First-principles data

## (101) surface of α-cristobalite SiO$_{2}$ with a single-silanol density of 4.9 nm⁻², O atom (in C13H17O4Zr; bonded to C and O; accepting an H bond from O; one of 2 alike) of the adsorbed product of the step O-Zr(MeCp)2(OMe)* + O3 → O-Zr(MeCp)(OMe)(MeCpO3)* (earlier: Zr(MeCp)2Me(OMe) binds at O-H and loses Me as CH4), adsorbate coverage of 0.61 per nm²
HSE06 ΔSCF on r²SCAN+rVV10 geometries results
remark: its lab check passed, but had no case like this; the product may have lower forms; less sure, as electrons probably drifted into a level that the hole pulls down
O 1s core ionization energy (relative to the vacuum level of the surface with no adsorbate, calibrated using one experimental peak): 539.54 eV
XPS chemical shift of O 1s from the substrate component: 1.59 eV